Simulation summary

Calculations on Ca3ZnIn12 (P4/mmm, no. 123) with r2SCAN yield a mean Bader basin volume (Ca) of 14.6 Å³, a mean Bader basin volume (Zn) of 19.5 Å³ and a mean Bader basin volume (In) of 28.3 Å³.

Calculations on KBeSbSe3 (P21/m, no. 11) with r2SCAN+rVV10 yield a formation energy of -0.80 eV/atom.